At the ωB97M-V//ωB97X-D3(BJ) level, the post-reaction complex of the ligand exchange Ir(CH$_{2}$CHCH$_{2}$)(CO)$_{3}$ + Si$_{2}$H$_{6}$ → IrH(CO)$_{3}$ + CH$_{2}$CHCH$_{2}$SiH$_{2}$SiH$_{3}$ in the gas phase (2S+1 = 1) (remark: not checked against measurements) shows an enthalpy at 298 K with respect to the infinitely separated reactants of -74.8 kJ/mol. At the LAK on r²SCAN geometries level, an O atom (bonded to 2 In and 1 Ga; 3.45 Å from the defect) at interstitial H (charge -1; as a hydroxyl; nearest metals Ga at 2.4 Å, In at 2.8 Å, In at 2.9 Å, In at 3.1 Å and Ga at 3.1 Å) in amorphous 3:2:1 indium-gallium-zinc oxide (remark: such values missed their lab check; a learned potential made the glass; metals trap two of the electrons, and in HSE06 such forms are almost never as stable as charge +1; includes a lasting rearrangement of the glass) shows a NQCC C_Q for ¹⁷O of 4.62 MHz.